Within optB86b-vdW, Y substituting for Hf (site 1 of 2) in Hf3GeO8 (P2/m) (1 in 6) is found to have a total magnetization of the cell of 0.973 μB and a maximum site-projected spin moment of 0.553 μB.
The point defect Ag_{Zn} in GeO3Zn (Pnma) (substituted fraction x = 1/8) was studied in DFT-PBEsol, where its total magnetization of the cell equals 1 μB and its maximum site-projected spin moment equals 0.416 μB.
A neutral Zr vacancy in In2MnZr2S6 (C2/m) (33-atom cell) was studied in DFT-PBEsol (remark: not the ground state), where its total magnetization of the cell equals 11 μB and its maximum site-projected spin moment equals 3.377 μB.
Within r²SCAN+D3(BJ)-ATM, a neutral Au vacancy in Cs3KAu2P2 (Pm) (32-atom cell) (remark: doubtful: the moment doesn't fit the electron count, so bands are partly filled on this k-mesh) is found to have a total magnetization of the cell of 0.765 μB and a maximum site-projected spin moment of 0.149 μB.
The point defect Rb_{Ba} in B8 BaO (substituted fraction x = 1/18) was studied in r²SCAN+D3(BJ), where its total magnetization of the cell equals 0.927 μB and its maximum site-projected spin moment equals 0.067 μB.
The point defect As_{Ge} in Ge2N2O (Cm) (substituted fraction x = 1/12) was studied in DFT-r2SCAN, where its total magnetization of the cell equals 1 μB and its maximum site-projected spin moment equals 0.235 μB.
Within DFT-HSE06, the point defect Zr_{Eu} (site 3 of 3) in Eu2O3 (C2/m) (substituted fraction x = 1/12) is found to have a total magnetization of the cell of 67 μB and a maximum site-projected spin moment of 6.057 μB.
Within DFT (LDA), the point defect Ge_{As} (site 2 of 2) in As4In7P3 (R3) (substituted fraction x = 1/8) (remark: doubtful) is found to have a total magnetization of the cell of 0.036 μB and a maximum site-projected spin moment of 0.008 μB.
The point defect Cu_{Cd} (site 1 of 2) in BeCd3Te4 (I-42m) (substituted fraction x = 1/15) was studied in DFT-PBEsol (remark: doubtful), where its total magnetization of the cell equals 0.213 μB and its maximum site-projected spin moment equals 0.043 μB.
Within DFT-PBEsol, the neutral point defect Y_{Ag} in AgBaSSe2Y (Cmcm) (36 atoms per supercell) (remark: doubtful: the moment doesn't fit the electron count, so bands are partly filled on this k-mesh) is found to have a total magnetization of the cell of 1.25 μB and a maximum site-projected spin moment of 0.175 μB.
Within DFT-r2SCAN, the neutral point defect v_{Co} in Br3CoFr (P63/mmc) (30 atoms per supercell) is found to have a total magnetization of the cell of 17 μB and a maximum site-projected spin moment of 2.691 μB.
The point defect Ca_{La} (8-fold site) in LaN2OTa (Pmc21) (substituted fraction x = 1/8) was studied in DFT-PBEsol (remark: doubtful: the moment doesn't fit the electron count, so bands are partly filled on this k-mesh), where its total magnetization of the cell equals 0.778 μB and its maximum site-projected spin moment equals 0.084 μB.